The etch step F2(g) → F (on a further Si and a further Si) + F (on the site's neighbour Si), with the surface's Si-Si parted (the first reaction of F2 near the Si-Si dimer bond of (*O)2(*SiF)SiF; O inserted in two of its back bonds) on Si(100)-(2×1), with one F on each dimer atom (1.18 nm² cell) was studied in transition-state theory on RPBE//r2SCAN+rVV10 (remark: r2SCAN+rVV10 missed its lab check on barriers; another bond may react more easily), where its log10 reaction rate (s⁻¹ per free site, from gas, 1 Torr, 25 °C) equals -1.7, its log10 reaction rate (s⁻¹ per free site, from gas, 1 Torr, 250 °C) equals 0.5 and its log10 reaction rate (s⁻¹ per free site, from gas, 1 Torr, 600 °C) equals 1.9. A surface Pt atom (bonded to 9 Pt, and to C of the adsorbate; 0.1 Å above the adsorbate-free surface's top heavy atom) beside the adsorbed product of the step RuCp2 → C10H9Ru* + H* (RuCp2 dissociates at a C-H bond of a ring) on adsorbate-free Pt (111) facet (at a coverage of 0.94/nm²) was studied in RPBE ΔSCF on r2SCAN+rVV10 geometries (remark: its lab check passed, but had no case like this; the program warned about the relaxation's electronic state; the product may have lower forms), where its binding energy of the Pt 4f7/2 photoemission line (zero at the Fermi level, calibrated using one measured line) equals 71.77 eV and its ΔBE(Pt 4f7/2) vs. the substrate peak equals 0.70 eV. Within HISS, tellurium at the oxygen position in monoclinic ZrO2 (O sublattice position coordinated by 3 Zr atoms, mean separation 2.09 Å, total spin magnetization 0 μB (charge state 0), 1 μB (charge state -1)) (remark: from an extrapolated curve; such barriers missed their lab check, and real ones can be far lower) is found to have a classical barrier to electron trapping by the defect in charge state 0, from configuration-coordinate curves of 0.03 eV and a Marcus barrier for conduction-band electron capture by the 0 charge state of 0.04 eV. Within r2SCAN-D4/SMD//B3LYP-D4, the aqueous cleavage of the Ge-Ge bond of GeH2(GeH3)-GeH3 (a cluster model of germanium) by acid hydrolysis with H3O⁺ (3 further explicit waters, etchant at 1 mol/L, an alternative to the lowest path found, dissociative path) (remark: this method missed its lab check; rough, as a constrained structure stands in for a saddle; ωB97M-V's barriers for Ge and SiGe are far above those from measured etch rates) is found to have a Gibbs energy of activation at 25 °C taken as the largest increase from the reactants or any preceding minimum of 185.3 kJ mol⁻¹. Al vacancy in Ni5Al3 (space group Cmmm) (site of multiplicity 4 and symmetry m2m, with the a axis shorter than b) was studied in r²SCAN, where its point-defect relaxation volume from a 128-site supercell calculation equals -6.1 Å^3. Within ωB97M-V//ωB97X-D3(BJ), gaseous RuO2Cl2⁻ (doublet, anion of: dichlorodioxoruthenium) is found to have an electronic spin-state splitting E_quartet − E_doublet of 0.29 eV. A hydrogen interstitial defect in ordered InAs0.25P0.75 (space group No. 215) (ordered alloy) was studied in r2SCAN+rVV10 with HSE06 band edges (remark: a charge may not be stable; a lower state may be missing), where its highest stable defect charge state equals 1 e and its lowest value of q among the stable charge states equals -1 e. gaseous Ga(AsH3)⁺ (singlet, cation of: (arsine)gallium) was studied in ωB97X-D3(BJ), where its vibrational zero-point energy equals 0.655 eV, its smallest harmonic wavenumber equals 145 1/cm and its harmonic wavenumber of the highest-frequency mode equals 2359 1/cm. Within r²SCAN, a nitrogen substitutional adjacent to an oxygen substitutional in diamond (C) (most stable geometry for each charge state) is found to have a lowest eigenvalue of the elastic dipole tensor in charge state 0 (positive for lattice expansion) of -7.7 eV, an intermediate eigenvalue of the elastic dipole tensor in charge state 0 (positive for lattice expansion) of 14.0 eV and a highest principal component of the elastic dipole tensor, P_max (charge state 0, positive for expansion of the host) of 25.9 eV. Within r2SCAN+rVV10, the reaction HfCl4 → HfCl3* + Cl* at a full inhibitor layer of butanoic acid (bound by nPrCOOH → C4H7O2* + ½ H2; 6.3 per nm²), less one molecule per cell, on bare (0001) face of ruthenium (slab cell with a surface area of 1.57 nm²) (remark: not checked against measurements; from a constrained structure, not a true saddle; the inhibitors move aside, over an unknown barrier; the top may be a constrained point on the way into the layer) is found to have an apparent activation energy relative to the separated reactants of 0.32 eV and a TS energy on the inhibited surface relative to that on the uninhibited surface, each at its best site of 3.14 eV. Within optB88-vdW//rev-vdW-DF2, CH3C(CH)O on the (110) surface of molybdenum (remark: the same calculation in rev-vdW-DF2 missed its lab check) is found to have a formation energy E_f with respect to gaseous CH4, H2O and H2 of 1.26 eV. Within optB88-vdW//rev-vdW-DF2, CN adsorbed on W(110) (lateral cell area: 1.14 nm²) (remark: a forced packing, past saturation) is found to have an adlayer formation energy per adsorbate at 7.9 nm⁻², from CH4(g), NH3(g) and H2(g) of 1.08 eV. Within transition-state theory on rev-vdW-DF2//r2SCAN+rVV10, N,N-dimethylaniline adsorbed on amorphous HfO2 with 6.7×10¹⁴ OH/cm² (1.19 nm² supercell, gas pressure 10 Pa) (remark: not checked against measurements; one patch of a glass that a learned potential made) is found to have a base-10 logarithm of the equilibrium fractional coverage of the intact adsorbate at 250 °C, without reactions of -6.3. An H atom (neighbours In at 1.81 Å (which has 4 O); nearest O at 2.55 and 2.66 Å) at an O vacancy holding one H (charge +1; as H on metal; the missing O was bonded to 3 In and 1 Ga; nearest metals In at 1.9 Å, In at 2.5 Å, In at 2.6 Å, Ga at 2.7 Å and Zn at 3.0 Å) in amorphous In-Ga-Zn oxide (In:Ga:Zn = 1:2:1) was studied in LAK on r2SCAN geometries (remark: such values missed their lab check, which had only other elements; a learned potential made the glass; includes a lasting rearrangement of the glass), where its ²H C_Q equals 0.056 MHz and its quadrupole asymmetry parameter η equals 0.12. Within HSE06, a rhodium interstitial defect in 4H-SiC (space group No. 186) (total magnetization (μB): 1 for q = +2, 2 for q = +1) (remark: the spin is unsure) is found to have an ε(2+/+) − E_v of 1.12 eV and an E_c − ε(2+/+) of 2.02 eV. Within PBE0-D3(BJ)//ωB97X-D3(BJ), the dissociative attachment process e + GeCl2(NH2) → Cl + GeCl(NH2)⁻ in the gas phase (remark: not checked against measurements) is found to have a thermochemical onset at 0 K of 1.48 eV.